First-principles data

DFT (PBE) run on Al4P2AsSb [Pmm2], at 3 gigapascals finished: calculated minimum vertical band gap = 0.655 eV
HSE06@PBE run on InAlP2 [Pmn21] finished: calculated minimum vertical band gap = 2.294 eV [observed: Al0.5In0.5P (alloy, F-43m): smallest direct gap = 2.61 eV (film, 6e+17 carriers per cm³, p-type cladding layer in laser structure, photoreflectance)]
DFT (PBEsol) run on Ag5PS4I2 [Amm2], +2% (001) biaxial strain finished: calculated minimum vertical band gap = 1.227 eV
DFT-LDA run on ordered Ge0.125Si0.875 [P-43m], -2.4% (001) biaxial strain (remark: doubtful: the gap is so narrow that the bands may be crossed or inverted) finished: calculated minimum vertical band gap = 0.061 eV
AM05 run on Mg4Zn3O7 [Imm2], +3% (010) biaxial strain finished: calculated minimum vertical band gap = 2.145 eV
HSE06@PBE run on CaSe2 [I4/mmm], uniaxial strain ε = +3% along [001] finished: calculated minimum vertical band gap = 1.130 eV
HSE06@PBE run on ordered Na0.25Li1.75O [Cm] finished: calculated minimum vertical band gap = 6.039 eV
HSE06@PBE run on AlTaO4 [C2/m] finished: calculated minimum vertical band gap = 6.325 eV
r2SCAN meta-GGA run on YCd4PO4 [P4/mmm] finished: calculated minimum vertical band gap = 0.608 eV
HSE06@PBE run on HfGeSi4N8 [Pm], -2.4% biaxial strain in the (001) plane finished: calculated minimum vertical band gap = 3.927 eV
GLLB-SC run on Y2TaNbO8 [C222] finished: calculated minimum vertical band gap = 4.446 eV
GW (G₀W₀@PBE) run on ordered Si0.5Ge0.5O2 [Cmmm], using the TiGeO4 cell parameters finished: calculated minimum vertical band gap = 2.651 eV